Computed values

compound & symmetry & system & theory & calculated direct band gap [eV] & lab value \\
\hline
ordered Hg$_{0.5}$Mg$_{0.5}$Se & P6$_{3}$mc, no. 186 & - & PBE0 & 1.797 & - \\
BaF$_{2}$ & Fm$\bar{3}$m, no. 225 & on the lattice of SrF2 & TASK & 10.05 & unstrained BaF2 (fluorite, Fm-3m): smallest direct gap = 11.0 eV (single crystal, Γ15-Γ1 interband transition, above exciton peak, reflection spectra) \\
LaBiGa$_{2}$O$_{6}$ & P$\bar{3}$m1, no. 164 & - & PBEsol0 & 4.540 & - \\
SnGe3Se4 & Pm & +3.38% shear strain between [010] and [001] & HSE06@PBE & 1.316 & - \\
MgZn2SSe2 & P3m1 & - & GW (G₀W₀@PBE) & 2.724 & - \\
TlGaS$_{2}$ & I4/mcm, no. 140 & on the lattice of TlGaSe2 & GW (G₀W₀@PBE) & 1.656 & unstrained TlGaS2 (monoclinic, C2/c): smallest direct gap = 2.62 eV (single crystal, low temperature, exciton peak plus estimated exciton binding energy, exciton absorption) \\
ordered In0.5Ga0.5AlO3 & R3 & -1.5% uniaxial strain along [11-20] & HSE06@PBE & 4.820 & - \\
CdZnAl$_{4}$O$_{8}$ & Cm, no. 8 & +3.38% shear strain between [010] and [100] & GGA-PBEsol & 1.968 & - \\